ωB97M-V//ωB97X-D3(BJ) gives gaseous Mo(C6H6)(CO) (name: (benzene)(carbonyl)molybdenum) a Mo 4d share of the orbital emptied by vertical ionization of 80 %, a C 2p share of the orbital emptied by vertical ionization of 12 % and a root-mean-square radius of the orbital emptied by vertical ionization of 1.6 Å.

ωB97M-V//ωB97X-D3(BJ) predicts that gaseous Mo(PhEt)(CO) (name: carbonyl(ethylbenzene)molybdenum) has a Mo 4d share of the orbital emptied by vertical ionization of 80 %, a C 2p share of the orbital emptied by vertical ionization of 12 % and a root-mean-square radius of the orbital emptied by vertical ionization of 1.6 Å.